First-principles data

At the r2SCAN+D4 level, a neutral Li vacancy (site 3 of 3) in Li3LuBr6 (C2) (30-atom cell, from the pure elements) shows an energy of formation of 4.48 eV. At the r2SCAN+SOC level, a neutral C interstitial in VMo2 (I4/mmm) (27-atom cell, Mo-rich) (remark: doubtful: it includes the strain energy of another functional's geometry) shows an energy of formation of 0.17 eV. According to PET-OMat-S (machine-learned potential), a neutral Zr vacancy (16-fold site) in Zr4SiC2 (P21/m) (28-atom cell, from the pure elements) has an energy of formation of 3.79 eV. At the SevenNet-0 (machine-learned potential) level, a neutral Cu vacancy defect in In4CuMg (I4/mcm) (24-atom supercell, referenced to the pure elements) shows an energy of formation of 0.23 eV. According to PBEsol+D3, a neutral As vacancy defect (site 1 of 2) in AsTe2 (P2_1) (36-atom cell, As-rich growth conditions) (remark: doubtful: it includes the strain energy of another functional's geometry) has an energy of formation of 1.19 eV. According to r2SCAN+rVV10+SOC, a neutral W vacancy defect in WTi2 (I4/mmm) (27-atom cell, Ti-rich growth conditions) (remark: doubtful: it includes the strain energy of another functional's geometry) has an energy of formation of 2.34 eV. According to r2SCAN+D3(BJ), a neutral P vacancy defect in Al2InNP2 (Imm2) (30-atom supercell, referenced to the pure elements) (remark: doubtful: it includes the strain energy of another functional's geometry) has an energy of formation of 3.92 eV. At the rev-vdW-DF2 level, a neutral Pt vacancy defect (10-fold site) in Ni5Pt3GeSi3 (Pm) (24-atom supercell, referenced to the pure elements) (remark: doubtful: it includes the strain energy of another functional's geometry) shows an energy of formation of 1.01 eV. At the GGA-PBEsol level, a neutral Sr vacancy defect (site 2 of 2) in ordered Sr4As0.5P2.5 (I-4) (28-atom supercell, referenced to the pure elements) shows an energy of formation of 3.91 eV. According to vdW-DF-cx, a neutral Pd vacancy in YAgPd6O8 (Pm-3) (32-atom cell, from the pure elements) (remark: doubtful: it includes the strain energy of another functional's geometry) has an energy of formation of 1.63 eV. According to PET-OMAD-S (machine-learned potential), a neutral In antisite on the Ag site in In3AgZr5 (P6_3/mcm) (36-atom supercell, referenced to the pure elements) has an energy of formation of -0.67 eV. According to HSE, a neutral W antisite on the Pt site (site 4 of 5) in Pt14RhW (P4/mmm) (32-atom supercell, referenced to the pure elements) (remark: doubtful: it includes the strain energy of another functional's geometry) has an energy of formation of -1.58 eV.